{"compound": "IrSi", "space_group": "Pnma, #62", "system": "bound Cl–vacancy pair, with the vacancy on the Si site,, chlorine with 6 Ir and 2 Si in its coordination shell", "method": "DFT-r2SCAN", "remark": "rough, from a coarse k-mesh", "relaxation volume [Å³]": 6.0}
{"compound": "hydroxylated h-La2O3(0001) with 10.0 OH nm⁻²", "system": "Cl atom (in CH3AlCl; bonded to Al, and to La of the surface; accepting 2 H bonds from O) of the adsorbed product of the step O-H* + AlMe2Cl → O-AlMeCl* + CH4, coverage = 0.83/nm2", "method": "r²SCAN on r²SCAN+rVV10 geometries", "remark": "one of several forms of this termination; the surface is metastable, as it has a lower form; the product may have lower forms", "ground-state QTAIM charge of Cl [e]": -0.84}
{"compound": "baddeleyite-type HfO2", "system": "complex formed by substitutional Nb on the Hf site and substitutional C on the O site, charge +2, spin 1/2, on the O site with 3 Hf at a mean 2.08 Å, about C1 symmetry, nucleus: O with 1 C at 1.40 Å, 1 Nb at 2.19 Å and 2 Hf at 2.23 to 2.24 Å, 1.4 Å from the atom with the most spin", "method": "r²SCAN on HSE06 geometries", "nuclear quadrupole coupling constant of ¹⁷O [MHz]": -6.64, "integrated spin magnetization in the atom's Voronoi volume [electrons]": 0.077}
{"compound": "InP", "system": "complex formed by a P monovacancy and substitutional C on the P site, charge +1, spin 1/2, about Cs symmetry, nucleus: In with 4 P at 2.55 to 2.60 Å, 8.4 Å from the atom with the most spin, mean of 2 alike", "method": "DD-PBE0 on HSE06 geometries", "remark": "this charge is never the stable one", "integrated spin magnetization in the atom's Voronoi volume [electrons]": 0.005}
{"compound": "a-InZnO (In:Zn = 1:2)", "system": "In atom (bonded to 6 O; 3.75 Å from the defect) at interstitial H (charge -1; as H on metal; nearest metals Zn at 1.6 Å, In at 1.8 Å, Zn at 2.4 Å, Zn at 2.9 Å and Zn at 3.1 Å)", "method": "DFT-r2SCAN", "remark": "not checked against measurements; a learned potential made the glass; usually not the lowest form at this charge; without the cell's charged background, about 0.2 eV higher per unit of positive charge; with the core hole its sign may differ", "initial-state ΔBE(In 1s) vs. the In mean in the defect-free film [eV]": -0.23, "In 1s BE shift (initial state only, same atom, defective minus pristine) [eV]": -0.14}
{"compound": "partially F-terminated AlN(0001) (three F to every four top Al atoms)", "system": "surface Al atom (bonded to 3 N, and to C of the adsorbate; 1.7 Å below the adsorbate-free surface's top heavy atom; Al-N 1.90 to 1.91 Å, Al-adsorbate C 2.08 Å) beside intact adsorbed GaMe3, coverage = 1.00/nm2", "method": "PBEsol ΔSCF on r²SCAN+rVV10 geometries", "remark": "its lab check passed, but had no case like this; the slab has an unscreened polarization field; the slab's own field lowers the top's lines by roughly 0.55 eV against the substrate's; at best metastable, as a reacted form is lower; a bond of the surface opens", "binding energy offset of the aluminum 2p3/2 photoemission peak from the substrate's own peak [eV]": -0.14}
{"compound": "tetragonal BaTiO3 (001) (space group P4mm) grown on SrO-terminated SrRuO3(001) and capped by SrO-terminated SrMoO3(001), in short circuit", "system": "17 cation planes thick, ending in TiO2, cubic perovskite SrRuO3 and cubic perovskite SrMoO3 strained to fit the film, abrupt single-domain model, polarized away from the top interface, planes counted from the interface that the polarization points away from", "method": "r²SCAN+rVV10", "remark": "not checked against measurements", "DOS at the Fermi level in cation layer 13 [per eV per cation]": 0.00033, "DOS at the Fermi level in cation layer 14 [per eV per cation]": 3.1e-05, "DOS at the Fermi level in cation layer 15 [per eV per cation]": 0.0044, "DOS at the Fermi level in cation layer 16 [per eV per cation]": 0.0014, "DOS at the Fermi level in cation layer 17 [per eV per cation]": 0.076}
{"compound": "layered hexagonal GaN (layers constrained to be planar) doped with 18.8% Ca on the cation sublattice and charge-compensated by 6.25% vacancies on the N sublattice", "system": "stress-free, Ga39Ca9N45 SQS supercell, one configuration", "method": "DFT-PBEsol", "remark": "not checked against measurements", "cell parameter a [Å]": 3.410, "unit-cell parameter c [Å]": 4.737}
{"compound": "breaking of the Si-N bond by HF2⁻(aq) in SiN_x modeled as the cluster Si(OH)3-NH2", "system": "1 extra explicit H2O, 1 M etchant, associative mechanism", "method": "PBE0-D3(BJ)/SMD//B3LYP-D4", "remark": "this method missed its lab check; with so few waters the separated reactants lie too high, so the etchant seems too reactive", "ΔG of the reactant complex vs. separated reactants (25 °C) [kJ/mol]": 6.1, "relative Gibbs energy of TS1 (Si-F bond forming and H transfer, 25 °C, separated reactants taken as zero) [kJ/mol]": 53.2, "Gibbs free energy at 25 °C of adduct intermediate Int1 referenced to the infinitely separated reactants [kJ/mol]": 27.5, "free energy of the second transition state (2 hydrogen transfers) with respect to the isolated reactants at 25 °C [kJ/mol]": 39.2, "free energy of intermediate 2 (an adduct) with respect to the isolated reactants at 25 °C [kJ/mol]": -13.8, "Gibbs free energy of TS3 (Si-N bond cleavage) relative to the separated reactants at 25 °C [kJ/mol]": -1.9}
{"compound": "outward diffusion of Si at the Al/Ru-terminated RuAl(110) surface", "system": "1.3 Si atoms/nm², from its most stable site 2.15 to 4.3 Å deep to that on the surface", "method": "BEEF-vdW on rescaled rev-vdW-DF2 geometries", "remark": "not checked against measurements; metastable, as a structure with a displaced host atom lies over 1 eV lower; the saddle leads to a state with a displaced host atom; not the effective barrier, as the route passes a lower minimum that would trap the atom", "transition-state energy relative to the initial state, excluding zero-point energy [eV]": 0.10}
{"compound": "clean Y2O3(111) surface of the bixbyite phase", "system": "ligand transfer O* + NbCl5 → O-NbCl4* + Cl*, which hands Cl to a top Y atom (originally bonded to 5 O), lateral cell area of 1.94 nm²", "method": "r²SCAN+rVV10", "remark": "not checked against measurements; a higher saddle may lie on the way; the ligand ends on another atom", "reaction barrier with respect to the adsorbed reactant [eV]": 1.63, "saddle-point energy relative to the separated reactants [eV]": -2.47, "energy barrier for the back reaction [eV]": 1.85}
{"compound": "bare m-ZrO2(-111) surface", "system": "surface Zr atom (bonded to 6 O, and to I of the adsorbate; 1.3 Å below the adsorbate-free surface's top heavy atom) beside reacted HI (split into I (on Zr) and H (on O)), coverage = 0.75/nm2", "method": "r²SCAN+rVV10", "remark": "other products may be lower", "shortest Zr–O bond [Å]": 2.06, "distance from Zr to its farthest bonded O neighbor [Å]": 2.23, "Zr–I bond length to the adsorbate [Å]": 3.00}
{"compound": "HfSiO4", "space_group": "I41/amd, #141", "system": "complex formed by substitutional Ti on the Hf site and substitutional Al on the Si site, ground-state configuration in each charge state", "method": "HSEsol", "remark": "not checked against measurements", "algebraically smallest eigenvalue of P_ij, the elastic dipole tensor, in the -1 charge state with E_F at the valence-band edge (positive if the crystal expands) [eV]": -5.4, "middle eigenvalue of the elastic dipole tensor, charge state -1, E_F at the valence band maximum (positive for lattice expansion) [eV]": -4.8, "P_1 in the -1 charge state for E_F = E_v (elastic dipole principal values ordered P_1 ≥ P_2 ≥ P_3, positive for dilatation of the crystal) [eV]": 4.8}
{"compound": "interstitial H in the near-interface region of the HfO2/In-terminated InAs(001) system", "system": "1.3 Å into the InAs from interface 1, the upper cation-terminated (001) face of InAs against HfO2, bonded to 1 O at charge +1, bonded to 1 O at charge -1", "method": "DFT-r2SCAN", "remark": "one site in one model; shallow levels aren't counted; its depth differs with its charge", "lowest-energy charge state over the entire InAs bandgap [e]": 1}
{"compound": "bare β-Ga2O3(010)", "system": "ordered monolayer of the sulfonic acid C8H18O3S (R-SO3H → RSO3* + H*, R = octyl, H* on a surface anion), 1.46 molecules per nm², 1 per cell", "method": "rev-vdW-DF2", "remark": "this kind of calculation missed its lab check; such changes were mostly too negative", "change in work function after coating, taken as the vacuum-level step with band bending neglected [eV]": -0.74}
{"compound": "breaking of the Ge-O bond in a cluster model of SiGe oxide, Ge(OH)3-OSiH3, on reaction with H3PO4 in the aqueous phase", "system": "associative attack at 1 molar etchant, with 2 more water molecules included explicitly", "method": "PBE0-D3(BJ)/SMD//B3LYP-D4", "remark": "this method missed its lab check", "Gibbs free energy barrier at 25 °C (largest rise from the reactants or any preceding minimum) [kJ/mol]": 40.5, "log10(k_Eyring/s⁻¹) per bond at 25 °C with 1 mol/L etchant": 5.7}
{"compound": "hydroxylated α-quartz SiO2(0001) with 9.7 geminal Si–OH per nm²", "system": "band of the O-H stretch of hydrogen-bonded OH bonded to Si (the lower in wavenumber of 2 such; 4 modes per cell) at the reacting site before the step O-H* + HfCl4 → O-HfCl3* + HCl, lateral cell size 1.4 nm²", "method": "DFT-PBEsol", "remark": "not checked against measurements; rough, from few k-points", "in-plane IR intensity per cell (x + y) [km/mol]": 8200}
{"compound": "sapphire (Al2O3)", "system": "complex formed by substitutional Ge on the Al site and substitutional C on the O site, charge 0, spin 1/2, about C1 symmetry, nucleus: Al with 5 O at 1.85 to 2.03 Å and 1 C at 2.00 Å, 2.0 Å from the atom with the most spin", "method": "r²SCAN on HSE06 geometries", "remark": "the isotropic part lacks core polarization", "isotropic hyperfine parameter a for ²⁷Al [MHz]": 23.0, "b(²⁷Al) = (A_∥ − A_iso)/2 [MHz]": 4.52}
{"compound": "amorphous Ga-Zn oxide (Ga:Zn = 1:1)", "system": "Zn atom (bonded to 4 O; 2.80 Å from the defect) at interstitial H (charge +1; as a hydroxyl; nearest metals Zn at 2.5 Å, Ga at 2.5 Å, Ga at 2.5 Å, Ga at 2.6 Å and Zn at 2.8 Å)", "method": "DFT-r2SCAN", "remark": "not checked against measurements; a learned potential made the glass; includes a lasting rearrangement of the glass; without the cell's charged background, about 0.2 eV higher per unit of positive charge; with the core hole its sign may differ", "initial-state ΔBE(Zn 1s) vs. the Zn mean in the defect-free film [eV]": -0.04, "Zn 1s BE shift (initial state only, same atom, defective minus pristine) [eV]": 0.04}
{"compound": "elementary step CH3OH* → CH3O* + H* over Ru(10-15) in the presence of 1.8 adsorbed PhEt molecules per nm²", "system": "1.69 nm² cell, PhEt: ethylbenzene", "method": "rev-vdW-DF2", "remark": "not checked against measurements", "ΔE_r (each adsorbed species calculated separately) [eV]": -1.07}
{"compound": "gas-phase Rh(Me-amd)(CO)2 + CH3 -> Rh(CH3NC(CH3)NCH2)(CO)2 + CH4", "system": "Me-amd: N,N'-dimethylacetamidinate", "method": "ωB97X-D3(BJ)", "ΔS_r(T = 298 K, P = 1 bar) [J/(mol K)]": -15.6, "zero-point energy correction to the reaction enthalpy [kJ/mol]": 7.2}
{"compound": "OH on C-precovered Rh(211) (7.5 C/nm²)", "system": "simulation cell of 1.07 nm² in the surface plane", "method": "rev-vdW-DF2", "remark": "this method missed its lab check on clean surfaces; the surface itself rearranges; the search may have missed a lower arrangement of the layer; may include a further rebuilding of the surface", "formation energy relative to H2O(g) and H2(g) [eV]": -0.21, "change in adsorption energy relative to the clean surface (positive = weaker binding) [eV]": 0.37}
{"compound": "GaN", "system": "complex formed by substitutional Zn on the Ga site and substitutional Zn on the Ga site, charge -1, spin 1/2, about Cs symmetry, nucleus: Zn with 4 N at 1.99 to 2.06 Å, part of the defect, 2.06 Å from the atom with the most spin, mean of 2 alike", "method": "r²SCAN on HSE06 geometries", "⁶⁷Zn electric quadrupole coupling e²qQ/h [MHz]": 21.2, "integrated spin magnetization in the atom's Voronoi volume [electrons]": 0.040}
{"compound": "a-InGaO (In:Ga = 2:1)", "system": "O atom (bonded to 4 In; 2.69 Å from the defect) at interstitial H (charge -1; as a hydroxyl; nearest metals In at 2.5 Å, In at 2.7 Å, In at 2.7 Å, In at 2.7 Å and In at 2.8 Å)", "method": "DFT-r2SCAN", "remark": "not checked against measurements; a learned potential made the glass; metals trap two of the electrons, and in HSE06 such forms are almost never as stable as charge +1; includes a lasting rearrangement of the glass; without the cell's charged background, about 0.2 eV higher per unit of positive charge; with the core hole its sign may differ", "initial-state ΔBE(O 1s) vs. the O mean in the defect-free film [eV]": -0.51, "O 1s BE shift (initial state only, same atom, defective minus pristine) [eV]": -0.37}